Computed values

compound	symmetry	case	theory	result
diamond cubic Si	Fd-3m	C on Si's site next to a vacancy of Si, charge +1, C3v symmetry	RPBE at r2SCAN's lattice	average distance between the defect C and its 3 neighbouring Si atoms in a supercell of 64 lattice sites sampled at a single k-point 1.919 Å
orthorhombic disilicon dinitride oxide (Si2N2O)	Cmc2_1	complex formed by a C dopant on a N site and a C dopant on a N site, C1 geometry, q = 0	RPBE at r2SCAN's lattice	average distance between one of the two defect C atoms and 3 neighboring Si atoms 1.811 Å; d_avg(C–Si) for the second of two defect C atoms (3 Si neighbors) 1.818 Å